Computed values

the gas-phase ligand exchange Cu(P(CH3)3)(acac) + Al(CH3)3 → Cu(P(CH3)3)(CH3) + Al(acac)(CH3)2 (acac: acetylacetonate) was studied in r2SCAN-D4//ωB97X-D3(BJ) (remark: not checked against measurements; a far lower saddle may exist), where its activation enthalpy at 298 K (from separated reactants, singlet path) equals -31.7 kJ/mol.

Within ωB97M-V//ωB97X-D3(BJ), AlH(CH3)(OH) + H2O → AlH(OH)2 + CH4 (gas-phase protonolysis) (remark: this method missed its lab check on activation energies) is found to have an activation enthalpy at 298 K (from separated reactants, singlet path) of -7.6 kJ/mol.

SiH2ClNH2 + NH3 → SiH2(NH2)2 + HCl (gas-phase protonolysis) was studied in CCSD(T)//ωB97X-D3(BJ) (remark: the same calculation in ωB97M-V missed its lab check on activation energies; the saddle lies below the separated products), where its activation enthalpy at 298 K (from separated reactants, singlet path) equals 38.9 kJ/mol.

the abstraction reaction PtCl2(CO)2 + GeH3 → PtCl(CO)2 + GeH3Cl in the gas phase was studied in r2SCAN-D4//ωB97X-D3(BJ) (remark: the same calculation in ωB97M-V missed its lab check on activation energies; strong spin-orbit coupling is left out), where its activation enthalpy at 298 K (from separated reactants, doublet path) equals -32.2 kJ/mol.

the gas-phase reaction NiF2 + SiH4 → NiHF + SiH3F was studied in CCSD(T)//PBE0-D3(BJ) (remark: not checked against measurements; the program warned about an electronic state; oxidative addition wasn't searched), where its activation enthalpy at 298 K (one step, from separated reactants) equals 6.7 kJ/mol.

Within r2SCAN-D4//ωB97X-D3(BJ), BClI2 + HI → BI3 + HCl (gas-phase protonolysis) (remark: the same calculation in ωB97M-V missed its lab check on activation energies) is found to have an activation enthalpy at 298 K (from separated reactants, singlet path) of 86.3 kJ/mol.

Within PBE0-D3(BJ)//ωB97X-D3(BJ), the gas-phase ligand-exchange reaction Al(CH3)2Cl + SnCl4 → Al(CH3)Cl2 + Sn(CH3)Cl3 (remark: not checked against measurements) is found to have an activation enthalpy at 298 K (from separated reactants, singlet path) of -11.4 kJ/mol.

Within PW6B95-D3(BJ)//ωB97X-D3(BJ), the homogeneous gas-phase silylation step Co(CH2CHCH2)(CO)3 + SiHCl3 → Co(SiCl3)(CO)3 + CH3CHCH2 (remark: not checked against measurements; part of the path wasn't followed, so the barrier may be higher) is found to have an activation enthalpy at 298 K (from separated reactants, singlet path) of 75.8 kJ/mol.

the gas-phase protolysis MoOCl4 + CH3CH2OH → MoO(CH3CH2O)Cl3 + HCl was studied in CCSD(T)//ωB97X-D3(BJ) (remark: the same calculation in ωB97M-V missed its lab check on activation energies; its basis overbinds saddles with such heavy atoms, so the barrier is probably too low), where its activation enthalpy at 298 K (from separated reactants, singlet path) equals -4.0 kJ/mol.

the formation of RuHCl(PF3)4 from Ru(PF3)4 and HCl by gas-phase oxidative addition was studied in PBE0-D3(BJ)//ωB97X-D3(BJ) (remark: the same calculation in ωB97M-V missed its lab check on activation energies), where its activation enthalpy at 298 K (from separated reactants, singlet path) equals -47.5 kJ/mol.

SiH(CH3)3 + H2 → SiH2(CH3)2 + CH4 (gas-phase protonolysis) was studied in r2SCAN-D4//ωB97X-D3(BJ) (remark: the same calculation in ωB97M-V missed its lab check on activation energies), where its activation enthalpy at 298 K (from separated reactants, singlet path) equals 276.7 kJ/mol.

the formation of RuH(CH2CHCHCH2)(CH3O)(CO)2 from Ru(CH2CHCHCH2)(CO)2 and CH3OH by gas-phase oxidative addition was studied in PBE0-D3(BJ)//ωB97X-D3(BJ) (remark: the same calculation in ωB97M-V missed its lab check on activation energies; part of the path wasn't followed, so the barrier may be higher), where its activation enthalpy at 298 K (from separated reactants, singlet path) equals 88.4 kJ/mol.